First-principles data

## Rb2ZrTe3O12 (R-3m)
r2SCAN shifted to the HSE06 gap results
refractive index in the long-wavelength limit: 1.82
high-frequency relative permittivity: 3.33
optical constant n at 589 nm: 1.86
long-wavelength Δn: 0.044
589 nm birefringence: 0.050
Abbe number V_d: 32

## Sc5PdCu4 (P4/mmm)
r2SCAN meta-GGA results
average Sc Bader charge: 1.51 e
average Pd Bader charge: -1.64 e
average Cu Bader charge: -1.48 e

## CsUO3Br (P21/m)
r2SCAN+rVV10 results
bulk modulus B_0: 29 GPa

## Rb2BaUTe4 (P2/m)
r2SCAN+rVV10 results
electron effective mass m*: 5.60 m_e

## Y6PtTe5 (C2/m)
r2SCAN+rVV10 results
heat of formation: -1.6 eV per atom

## Eu2SnO4 (Pbam)
r2SCAN meta-GGA results
net spin moment: 2.0 Bohr magnetons per atom

## Rb2Hg3Cl8 (C2/m)
HSE06 hybrid DFT results
theoretical band gap: 4.2 eV

## LaBiO3 (R-3)
r2SCAN meta-GGA results
absolute value of the nuclear quadrupole coupling constant of bismuth: 540 MHz
highest ν_NQR(Bi): 90.1 MHz
oxygen electric field gradient (V_zz): 5.00 ×10²¹ V/m²
η of the EFG at O: 0.52
absolute value of the nuclear quadrupole coupling constant of oxygen: 3.09 MHz
highest ν_NQR(O): 0.886 MHz

## Li2BaSrAsP (P3m1)
r2SCAN meta-GGA results
distance to the convex hull: 9 meV per atom
E_coh: 3.37 eV per atom
ρ: 3.87 g/cm^3

## CaMg5In2 (Immm)
r2SCAN meta-GGA results
interband imaginary permittivity ε″ at 0.5 eV: 41
interband imaginary permittivity ε″ at 0.75 eV: 31
interband imaginary permittivity ε″ at 1 eV: 41
interband imaginary permittivity ε″ at 1.25 eV: 47
interband imaginary permittivity ε″ at 1.5 eV: 49
interband imaginary permittivity ε″ at 2 eV: 31

## Co2NiGa2 (Cmcm)
r2SCAN meta-GGA results
average Co Bader charge: -0.15 e
average Ni Bader charge: -0.33 e
average Ga Bader charge: 0.31 e

## Hf2MoCr3 (R-3m)
r2SCAN meta-GGA results
mean Bader basin volume V_Bader of Hf: 14.9 Å3
mean Bader basin volume V_Bader of Mo: 20.5 Å3
mean Bader basin volume V_Bader of Cr: 15.0 Å3

## Ca3Pd6PtB2 (R-3m)
r2SCAN meta-GGA results
D(E_F) with spin-orbit interaction: 0.17 per eV per atom

## LaMg4Sn2 (P42/mnm)
r2SCAN meta-GGA results
optical dielectric constant (real part, 633 nm): -3.2
imaginary part of the dielectric function at 633 nm: 23

## Pd8AgBi2 (C2/m)
r2SCAN meta-GGA results
Pd–Bi nearest-neighbor distance: 2.70 Å
closest Pd–Pd contact distance: 2.74 Å
Pd–Ag nearest-neighbor distance: 2.78 Å

## Tl3MnCl7 (P4/mbm)
r2SCAN+U+rVV10 results
Tl 6s PDOS per atom integrated over occupied states: 1.9
mean energy of the filled thallium 6s states measured from the valence band edge: -3.09 eV
Tl 6p PDOS per atom integrated over occupied states: 0.7
Mn 3d PDOS per atom integrated over occupied states: 5.1
mean energy of the filled manganese 3d states measured from the valence band edge: -4.38 eV
Cl 3p PDOS per atom integrated over occupied states: 5.4